DFT results

crystal	symmetry	theory	remark	c-axis resistivity scaling figure of merit (ρ0λ) [10⁻¹⁶ Ω m²]
Al3Ru	P-3m1, no. 164	SG4	-	6.647
RhTi4Zr	P4/mmm, no. 123	PBEsol	doubtful	23.33